Computed values

Calculations on Al2WN4 (space group I-42d) with at 0 K, r2SCAN yield a largest clamped Pockels coefficient r of 0.39 pm/V, a largest clamped n³r over the permittivity along the field of 0.45 pm/V and a clamped n³r in the best direction of 4.7 pm/V.
With at 0 K, r2SCAN, we obtain for Al2CO (space group Pna21) a largest clamped Pockels coefficient r of 2.18 pm/V, a largest clamped n³r over the permittivity along the field of 2.17 pm/V and a clamped n³r in the best direction of 25.0 pm/V.
With at 0 K, the Pockels tensor, we obtain for rock-salt GeS (space group Fm-3m) a largest clamped Pockels coefficient r of 0.00 pm/V, a clamped n³r over the permittivity along the field in the best direction of 0.00 pm/V and a largest clamped n³r of 0.00 pm/V.
Calculations on Ga2AlN3 (space group Imm2) with at 0 K, r2SCAN yield a largest clamped Pockels coefficient r of 0.25 pm/V, a largest clamped n³r over the permittivity along the field of 0.31 pm/V and a clamped n³r in the best direction of 2.8 pm/V.
With at 0 K, r2SCAN+rVV10, we obtain for InGeI3 (space group R3c) a largest clamped Pockels coefficient r of 70.11 pm/V, a largest clamped n³r of 1492.6 pm/V and a clamped n³r over the permittivity along the field in the best direction of 44.36 pm/V.
With at 0 K, r2SCAN, we obtain for Be2VN3 (space group Cmc21) a largest clamped Pockels coefficient r of 4.87 pm/V, a largest clamped n³r over the permittivity along the field of 5.62 pm/V and a clamped n³r in the best direction of 103.7 pm/V.
With at 0 K, the Pockels tensor, we obtain for Sb8Se9S3 (space group P-1) a largest clamped Pockels coefficient r of 0.00 pm/V, a clamped n³r over the permittivity along the field in the best direction of 0.00 pm/V and a largest clamped n³r of 0.00 pm/V.
With at 0 K, r2SCAN+rVV10, we obtain for Na2SbAsSeS3 (space group P1) a largest clamped Pockels coefficient r of 29.52 pm/V, a largest clamped n³r of 819.5 pm/V and a clamped n³r over the permittivity along the field in the best direction of 48.71 pm/V.
Calculations on KGeNbO5 (space group Pna21) with at 0 K, r2SCAN yield a largest clamped Pockels coefficient r of 24.92 pm/V, a clamped n³r in the best direction of 174.0 pm/V and a largest clamped n³r over the permittivity along the field of 7.24 pm/V.
Calculations on cation-ordered orthorhombic ZnTiN2 with at 0 K, r2SCAN+rVV10 yield a largest clamped Pockels coefficient r of 4.69 pm/V, a largest clamped n³r of 96.9 pm/V and a clamped n³r over the permittivity along the field in the best direction of 5.90 pm/V.
Calculations on ordered Rb0.25K0.75TaO3 (space group P4/mmm) with at 0 K, r2SCAN yield a largest clamped Pockels coefficient r of 114.22 pm/V, a largest clamped n³r over the permittivity along the field of 7.32 pm/V and a clamped n³r in the best direction of 1228.6 pm/V.
Calculations on dimorphite (As4S3) (space group Pnma) with at 0 K, the Pockels tensor yield a largest clamped Pockels coefficient r of 0.00 pm/V, a clamped n³r over the permittivity along the field in the best direction of 0.00 pm/V and a largest clamped n³r of 0.00 pm/V.